Task: estimate the r2SCAN result for GaNi2Ag [P4/mmm].
Answer: calculated band gap Eg 0.00 eV

Task: estimate the HSE06 result for LuFCl2 [C2/c].
Answer: calculated band gap Eg 6.40 eV

Q: What does HSE06 give for W2GaC [P63/mmc] (at 1.5 GPa)?
A: The calculated band gap Eg is 0.00 eV.

Task: estimate the HSE06 result for Ba4SiGeS4Se4 [Pm] (+0.75% uniaxial strain along [010]).
Answer: calculated band gap Eg 3.17 eV